In4S5Se (C2, No. 5) (+1% [100] uniaxial strain, lateral dimensions fixed) was studied in LDA, where its lowest zone-center optical phonon frequency (negative if imaginary) equals 59.18 cm-1.
Within SevenNet-l3i5 (machine-learned potential), TiYTa2O8 (C2, No. 5) is found to have a lowest zone-center optical phonon frequency (negative if imaginary) of 90.16 cm-1.
PbCdTe2 (P3m1, No. 156) was studied in MACE-MPA-0 (machine-learned potential), where its lowest zone-center optical phonon frequency (negative if imaginary) equals 17.94 cm-1.
Within r2SCAN, HfRe2 (P6_3/mmc, No. 194) (under biaxial strain of +1.5% in the (0001) plane, other dimensions fixed) is found to have a lowest zone-center optical phonon frequency (negative if imaginary) of 67.84 cm-1.
MnFe2CuGe2 (P3m1) was studied in MACE-MPA-0 (machine-learned potential), where its lowest zone-center optical phonon frequency (negative if imaginary) equals 80.51 cm-1.
Within SevenNet-l3i5 (machine-learned potential), Ru2Cu3Al5 (P4/mmm, No. 123) is found to have a lowest zone-center optical phonon frequency (negative if imaginary) of 59.54 cm-1.
Within PET-OMat-S (machine-learned potential), InGaAl2P4 (P3m1) (+1.5% biaxial strain in the (0001) plane) is found to have a lowest zone-center optical phonon frequency (negative if imaginary) of 56.64 cm-1.
Within PBE, HfNbN2 (P-6m2, No. 187) is found to have a lowest zone-center optical phonon frequency (negative if imaginary) of 126.9 cm-1.
PtCo3Ge2Si2 (Pm) was studied in PET-OMat-S (machine-learned potential), where its lowest zone-center optical phonon frequency (negative if imaginary) equals 91.60 cm-1.
CdZnTe2 (P3m1, No. 156) was studied in PET-OMAD-S (machine-learned potential), where its lowest zone-center optical phonon frequency (negative if imaginary) equals 33.35 cm-1.
Within EAM (force field), Ti2Al3 (R-3m) is found to have a lowest zone-center optical phonon frequency (negative if imaginary) of 45.76 cm-1.
Within PET-MAD-S 1.6 (machine-learned potential), ScInSn (F-43m, No. 216) is found to have a lowest zone-center optical phonon frequency (negative if imaginary) of 99.29 cm-1.
YNbO4 (P-4m2, No. 115) was studied in MACE-MPA-0 (machine-learned potential), where its lowest zone-center optical phonon frequency (negative if imaginary) equals -182.6 cm-1.
Within PBEsol, PdNiSi2 (P4mm) is found to have a lowest zone-center optical phonon frequency (negative if imaginary) of 152.9 cm-1.
In2GaP3 (I-4m2, No. 119) ((001) biaxial strain, ε = -3%) was studied in PBEsol, where its lowest zone-center optical phonon frequency (negative if imaginary) equals 57.40 cm-1.
Within PBE, Nb3Cr2N5 (C2/m, No. 12) is found to have a lowest zone-center optical phonon frequency (negative if imaginary) of -75.55 cm-1.